| formula | space group | case | method | remark | result |
|---|---|---|---|---|---|
| B-Ta2O5 | C2/c, no. 15 | Co_i defect | HSE06 | further charges may be stable | zero phonon line (hole capture at charge +1) 3.71 eV; relaxation energy (hole capture at charge +1) 1.16 eV; mean phonon energy (hole capture at charge +1) 57 meV; lower bound on the Huang Rhys factor (hole capture at charge +1) 20.4; classical barrier to nonradiative capture (hole capture at charge +1) 1.40 eV; emission peak if radiative (hole capture at charge +1) 2.55 eV |
| HgCdSeS | R3m | Se vacancy, in the growth that favours it most | r2SCAN+rVV10 with HSE06 band edges | further charges may be stable | formation energy with Fermi level in mid gap 0.92 eV |
| Os4Al13 | C2/m, no. 12 | (0 1 0) slab, top layer Os4Al13, then Os4Al13 | r2SCAN | - | outer atoms move out from slab middle (Os) -0.09 Å |
| Ta3SBr7 | Cm, no. 8 | Cl_Br defect, 4b site (0.18, 0.25, 0.27), under growth conditions most favorable to the defect | r2SCAN+rVV10 with HSE06 band edges | - | formation energy with Fermi level in mid gap 0.01 eV |
| Nb0.722V0.278Si2 | P6_222, no. 180 | disordered solid solution | r2SCAN | - | mean nearest neighbour distances (Nb–Si) 2.69 Å; mean nearest neighbour distances (V–Si) 2.63 Å |
| SrY2S4 | Pnma, no. 62 | La_Sr defect, Δμ at the growth limit of lowest defect ΔHf | r2SCAN with HSE06 band edges | - | formation energy with Fermi level in mid gap -1.02 eV |
| 4H-SiC | P6_3mc, no. 186 | V_C defect, 2a (0, 0, 0.19) | r2SCAN with HSE06 band edges | - | transition level above valence band (-1/-2) 2.81 eV; transition level below conduction band (-1/-2) 0.33 eV |
| luzonite-type In0.75Ga0.25As | P-43m, no. 215 | V_Ga defect, Δμ at the growth limit of lowest defect ΔHf | r2SCAN+rVV10 with HSE06 band edges | further charges may be stable | formation energy with Fermi level in mid gap 2.27 eV |
| HfTi3N | Pmn2_1, no. 31 | (0 1 0) slab, top layer Hf, then Ti | r2SCAN | - | work function 3.42 eV |
| Cu2CdGeSeS3 | Cm, no. 8 | (0 1 0) slab, top layer CuS, then CdGeSeS, from the bulk band edges | HSE06 | - | ionization energy 6.13 eV |
| RbUO3Cl | P2_1/m, no. 11 | (1 0 1) slab, top layer Cl (out of UCl), then O, U (out of UCl) and O, from the bulk band edges | r2SCAN | - | ionization energy 7.52 eV |
| ordered Ba0.75Sr0.25F2 | I4/mmm, no. 139 | (1 1 2) slab, top layer F, then 3 F, from the bulk band edges | r2SCAN | - | ionization energy 7.89 eV |